First-principles data

compound, space group, system, functional, remark, surface energy per unit area [J m⁻²], experiment
CdSb, Pbca, "(010) facet, film thickness 12.4 Å", r²SCAN, -, 0.39, -
RhCu2, I4/mmm, "(001) facet, film thickness 5.5 Å", PET-MAD-S 1.6 (machine-learned potential), -, 1.82, -
TaNbP2, Imm2, "(100) facet, film thickness 6.6 Å", PET-OMat-S (machine-learned potential), -, 2.53, -
rutile-type ZrO2, -, "(001) facet, film thickness 8.1 Å", GGA-PBEsol, -, 1.96, "ZrO2 (monoclinic, P21/c): mean surface energy 1.9 J/m² (surface enthalpy, derived from calorimetric data)"
NiSi, Pmmn, "(100) facet, film thickness 10.4 Å", GGA-PBEsol, -, 1.78, -
chalcopyrite CuGaSe2, -, "(110) facet, film thickness 3.9 Å", GGA-PBEsol, -, 0.36, -
TiO2, Pnma, "(001) facet, film thickness 18.1 Å", GGA-PBEsol, -, 0.78, "TiO2 (rutile, P42/mnm): mean surface energy 2.2 J/m² (anhydrous surface)"
Be3ZnO4, Amm2, "(010) facet, film thickness 17.0 Å", PBE+D3(BJ), doubtful: it includes the strain energy of another functional's geometry, 1.43, -
Rb2SnF6, P-3m1, "(10-10) facet, film thickness 5.4 Å", PET-MAD-S 1.6 (machine-learned potential), -, 0.27, -
W, -, "(111) facet, film thickness 4.6 Å", MACE-MPA-0 (machine-learned potential), -, 3.85, W (Im-3m): mean surface energy 2.8 J/m² (crystal-vapor)
rock salt YSb, -, "(001) facet, film thickness 12.2 Å", GGA-PBE, doubtful: it includes the strain energy of another functional's geometry, 0.50, -
MnPBr, Pca2_1, "(100) facet, film thickness 8.8 Å", PET-OMat-S (machine-learned potential), not the ground state, -0.13, -
monoclinic NaNiO2, -, "(100) facet, film thickness 5.0 Å", optB88-vdW, doubtful: it includes the strain energy of another functional's geometry, 1.11, -
SrCdSi3, I4mm, "(100) surface, 4.6 Å film", revPBE+D3(BJ), doubtful: it includes the strain energy of another functional's geometry, 0.91, -
MoCr2Si6, C222, "(001) facet, film thickness 6.4 Å", MACE-MPA-0 (machine-learned potential), -, 1.72, -
Cu2GaAlO4, P-3m1, "(10-10) surface, 7.6 Å film", MACE-MPA-0 (machine-learned potential), -, 0.76, -
ε-Mn, -, "(0001) facet, film thickness 4.0 Å", GGA-PBE, doubtful, 2.68, -
double perovskite LiLa2RuO6, -, "(010) facet, film thickness 8.7 Å", GGA-PBE, not the ground state, 1.03, -
monoclinic AlNbO4, -, "(100) facet, film thickness 11.6 Å", r²SCAN, doubtful: it includes the strain energy of another functional's geometry, 1.58, -
TaNbAsP, Imm2, "(010) facet, film thickness 10.3 Å", SevenNet-l3i5 (machine-learned potential), -, 2.18, -
BiAuO3, Ama2, "(010) facet, film thickness 6.6 Å", GGA-PBEsol, -, 0.67, -
thortveitite-type Lu2Si2O7, -, "(110) facet, film thickness 5.3 Å", PW91, doubtful: it includes the strain energy of another functional's geometry, 1.19, -
Pb2SeTe, Pmc2_1, "(010) facet, film thickness 15.0 Å", CHGNet 0.3.0 (machine-learned potential), -, 0.17, -
Ti2ZrCN2, P3m1, "(11-20) facet, film thickness 9.3 Å", GGA-PBEsol, -, 3.06, -
chalcopyrite CuGaTe2, -, "(110) facet, film thickness 4.3 Å", PET-OMAD-S (machine-learned potential), -, 0.34, -
AgCrS2, R3m, "(11-20) facet, film thickness 3.5 Å", PET-OMat-S (machine-learned potential), -, 0.36, -
MnP-type ZrTe, Pnma, "(100) facet, film thickness 11.1 Å", GGA-PBE, -, 1.28, -
ferroelectric LiTaO3, R3c, "(11-20) facet, film thickness 5.2 Å", SevenNet-l3i5 (machine-learned potential), -, 0.92, -
rhombohedral Bi, R-3m, "(11-20) facet, film thickness 9.1 Å", AM05, doubtful: it includes the strain energy of another functional's geometry, 0.34, Bi (phase not stated): mean surface energy 0.55 J/m² (523 K)
AlB2-type CrB2, -, "(11-20) facet, film thickness 4.4 Å", GGA-PBEsol, -, 2.93, -
CuInAl, F-43m, "(110) facet, film thickness 8.6 Å", GGA-PBE, -, 0.85, -
BN, F-43m, "(110) facet, film thickness 5.1 Å", GGA-PBEsol, doubtful: it includes the strain energy of another functional's geometry, 3.04, -